Simulation summary

ωB97M-V//ωB97X-D3(BJ) run on gaseous RuCl(NH2)⁻, anion of: amidochlororuthenium finished: ground-state spin multiplicity (2S + 1) = 4
ωB97M-V//ωB97X-D3(BJ) run on gaseous Hf(EtCp)⁻, anion of: (ethylcyclopentadienyl)hafnium (remark: a ground state's spin is unsure) finished: ground-state spin multiplicity (2S + 1) = 3
ωB97M-V//ωB97X-D3(BJ) run on gaseous Zr(OH)2⁺, cation of: dihydroxozirconium finished: ground-state spin multiplicity (2S + 1) = 2
ωB97M-V//PBE0-D3(BJ) run on gaseous BCl2 finished: ground-state multiplicity = 2
ωB97M-V//ωB97X-D3(BJ) run on gaseous In(hmds), name: (bis(trimethylsilyl)amido)indium finished: ground-state spin multiplicity (2S + 1) = 1
ωB97M-V//ωB97X-D3(BJ) run on gaseous TiOCl⁻, anion of: chlorooxotitanium finished: ground-state spin multiplicity (2S + 1) = 3
ωB97M-V//ωB97X-D3(BJ) run on gaseous GeO(OH)⁺, cation of: hydroxooxogermanium finished: ground-state spin multiplicity (2S + 1) = 1
ωB97M-V//ωB97X-D3(BJ) run on gaseous Fe(CO)3(NMe3)⁺, cation of: tricarbonyl(trimethylamine)iron (remark: a ground state's spin is unsure) finished: ground-state spin multiplicity (2S + 1) = 4